First-principles data

r2SCAN+U run on rhombohedral magnesium nickel iridium oxide (MgNi2IrO6) (#146) finished: 15 component of the elastic stiffness tensor in Voigt notation = -5.2 GPa
r2SCAN run on Bi2GaO5 (C2/c) (remark: metallic, and in good metals electrons carry most of the heat) finished: K/G = 2.53, speed of longitudinal sound waves = 4.19 km s⁻¹, shear-wave speed cs = 2.13 km s⁻¹, mean sound velocity vm = 2.39 km s⁻¹, Debye temp. = 285 K, κL,min = 0.76 W/m·K